Calculated properties

[rev-vdW-DF2] MoI2* → MoI* + I* on the Mo/Si-terminated (110) surface of tetragonal MoSi2 (remark: this method missed its lab check; the saddle has no imaginary mode on a rigid slab): activation energy (E_a) relative to the adsorbed reactant state = 0.78 eV
[ωB97M-V/SMD//B3LYP-D4] water attack on the Si-O linkage in the Si(OSiH3)3-OH cluster (a model of SiO2), assisted by NH4⁺, in aqueous solution, 3 extra explicit H2O, [etchant] = 1 M, associative pathway (remark: this method missed its lab check): Δ‡G at 25 °C (greatest increase from the reactants or any preceding local minimum) = 91.8 kJ mol⁻¹, base-10 logarithm of the per-bond Eyring rate in s⁻¹ at 25 °C and an etchant concentration of 1 mol L⁻¹ = -3.3, decimal logarithm of the second-order Eyring rate coefficient per bond in dm³ mol⁻¹ s⁻¹ at 25 °C and infinite dilution = -3.3
[PBE0-D3(BJ)/SMD//B3LYP-D4] rupture of the Ge–O linkage of GeF3–OSi(OH)3 (a molecular model of germanium silicate) on reaction with HF in water, 3 extra explicit H2O, [etchant] = 1 M, associative pathway (remark: this method missed its lab check): Δ‡G at 25 °C (greatest increase from the reactants or any preceding local minimum) = 38.7 kJ mol⁻¹, base-10 logarithm of the per-bond Eyring rate in s⁻¹ at 25 °C and an etchant concentration of 1 mol L⁻¹ = 6.0
[a mean-field microkinetic model on optB88-vdW//rev-vdW-DF2 (worse than guessing on published processes)] Mo5Si3 film grown by thermal ALD from sequential Mo(CO)6 and SiH3CH3 exposures, in that order, on Si-terminated Mo5Si3(110), doses: 10 Pa for 2 s then 100 Pa for 10 s, with 5 s purges (remark: this model missed its lab check; growth from the precursor alone may be false; the model has no sink for the precursor's carbon, so any that stays limits growth; saturation is unsure, as dense layers rebuild the surface; no growth of Mo5Si3, with solid C favoured; that may be false, as this functional puts deposition too far uphill; not yet steady): net GPC (Mo, 100 °C) = 0.00 atoms/nm², net GPC (Si, 100 °C) = 0.032 atoms/nm²